CuFeCr4S8 [F-43m]; DFT-r2SCAN; rms displacement along one axis at 0 K (Cu) 0.047 Å; rms displacement along one axis at 0 K (Fe) 0.043 Å; rms displacement along one axis at 0 K (Cr) 0.041 Å; rms displacement along one axis at 0 K (S) 0.048 Å
strontium chromium tin oxide SrCr2SnO6 [#146]; r²SCAN+U; rms displacement along one axis at 0 K (Sr) 0.039 Å; rms displacement along one axis at 0 K (Cr) 0.035 Å; rms displacement along one axis at 0 K (Sn) 0.030 Å; rms displacement along one axis at 0 K (O) 0.053 Å